Simulation summary

a 6-atom Ni cluster on bare CoSi2(111), ending in a Si-Co-Si trilayer | r2SCAN+rVV10 (remark: this method missed its lab check; reactions weren't searched for, so a lower one may exist) | ΔE (surface-bond-breaking vs lowest-energy intact configuration) -0.49 eV
2-atom Mo cluster on CH3-terminated Si(111), with one CH3 per top-layer Si atom | r2SCAN+rVV10 (remark: this method missed its lab check; reactions weren't searched for, so a lower one may exist) | ΔE (surface-bond-breaking vs lowest-energy intact configuration) -2.57 eV
W_2 on clean rutile TiO2(110) | r2SCAN+rVV10 (remark: depends on the slab's thickness; this method missed its lab check; reactions weren't searched for, so a lower one may exist) | ΔE (surface-bond-breaking vs lowest-energy intact configuration) -0.63 eV
a 6-atom Nb cluster on bare cubic TaN(100), distorted | DFT-PBEsol (remark: a soft, vacancy-free slab, unlike the real crystal; the same calculation in r2SCAN+rVV10 missed its lab check; reactions weren't searched for, so a lower one may exist) | ΔE (surface-bond-breaking vs lowest-energy intact configuration) -0.54 eV
a 5-atom Al cluster on bare C54-TiSi2(001) | r2SCAN+rVV10 (remark: the thin slab distorts; the surface is metastable, as it has a lower form; this method missed its lab check; reactions weren't searched for, so a lower one may exist) | ΔE (surface-bond-breaking vs lowest-energy intact configuration) 1.43 eV
cluster of 5 Nb atoms on freestanding single-layer MoS2 with one S vacancy per 16 top-layer S sites | r2SCAN+rVV10 (remark: this method missed its lab check; reactions weren't searched for, so a lower one may exist) | ΔE (surface-bond-breaking vs lowest-energy intact configuration) -2.23 eV
4-atom cluster of niobium on an α-cristobalite SiO2(101) slab terminated with 4.9 single silanols nm⁻² | r2SCAN+rVV10 (remark: a lower structure may have been missed; this method missed its lab check; reactions weren't searched for, so a lower one may exist) | ΔE (surface-bond-breaking vs lowest-energy intact configuration) -2.41 eV
Ni4 adsorbed on single-layer 1T-PtSe2 | r2SCAN+rVV10 (remark: this method missed its lab check; reactions weren't searched for, so a lower one may exist) | ΔE (surface-bond-breaking vs lowest-energy intact configuration) -3.59 eV